Simulation summary

We ran r2SCAN+SOC on indium monotelluride in I4/mcm and found that its lowest optical phonon at the zone centre (negative if imaginary) is -36.22 cm⁻¹.
When Ti<sub>2</sub>SiGe in C2/m (biaxial ε<sub>∥</sub> = +1%, (001) plane) is calculated with PET-MAD-S 1.6 (machine-learned potential), the lowest optical phonon at the zone centre (negative if imaginary) is 41.07 cm⁻¹.
We ran PET-OMat-S (machine-learned potential) on LiAu<sub>2</sub> in P-3m1 and found that its lowest optical phonon at the zone centre (negative if imaginary) is 31.55 cm⁻¹.
When InSc<sub>5</sub>N<sub>6</sub> in R32 is calculated with PET-OMat-S (machine-learned potential), the lowest optical phonon at the zone centre (negative if imaginary) is 143.7 cm⁻¹.
We ran PET-OMAD-S (machine-learned potential) on ZrNbN<sub>2</sub> in I4<sub>1</sub>/amd and found that its lowest optical phonon at the zone centre (negative if imaginary) is -145.4 cm⁻¹.
When MgZnO<sub>2</sub> in P4/mmm (uniaxial [100] strain of +1%) is calculated with DFT (LDA), the lowest optical phonon at the zone centre (negative if imaginary) is 184.4 cm⁻¹ and the mean electronic relative permittivity is 4.158.
We ran PET-OMat-S (machine-learned potential) on Al<sub>4</sub>P<sub>3</sub>As in Amm2 and found that its lowest optical phonon at the zone centre (negative if imaginary) is 81.55 cm⁻¹.
We ran DFT (LDA) on KCu<sub>2</sub>BN<sub>2</sub> in I4/mmm and found that its lowest optical phonon at the zone centre (negative if imaginary) is -159.7 cm⁻¹.
We ran MACE-MPA-0 (machine-learned potential) on TaTiN<sub>2</sub> in Imm2 and found that its lowest optical phonon at the zone centre (negative if imaginary) is 138.3 cm⁻¹.
When an isolated sheet of Sn<sub>2</sub>SSe is calculated with WC, the lowest optical phonon at the zone centre (negative if imaginary) is 36.34 cm⁻¹.
We ran GFN1-xTB (tight binding) on Al2PAs in Pm and found that its lowest optical phonon at the zone centre (negative if imaginary) is 51.76 cm⁻¹.
We ran DFT (PBE) on NaAlSi in P4/nmm (+0.5% biaxial strain in the (110) plane) and found that its lowest optical phonon at the zone centre (negative if imaginary) is 98.44 cm⁻¹.
When InGa<sub>2</sub>P<sub>2</sub>As in Imm2 is calculated with DFT (PBE), the lowest optical phonon at the zone centre (negative if imaginary) is 62.25 cm⁻¹.
We ran rev-vdW-DF2 on CdI2-type germanium diselenide (cell parameters taken from SnSe<sub>2</sub>) and found that its lowest optical phonon at the zone centre (negative if imaginary) is 101.2 cm⁻¹.
When Hf5ZrN6 in P-6m2 is calculated with MACE-MPA-0 (machine-learned potential), the lowest optical phonon at the zone centre (negative if imaginary) is 60.34 cm⁻¹.
When lanthanum yttrium oxide in P-3m1 (biaxial ε<sub>∥</sub> = +0.5%, (10-10) plane) is calculated with MACE-MPA-0 (machine-learned potential), the lowest optical phonon at the zone centre (negative if imaginary) is 66.18 cm⁻¹.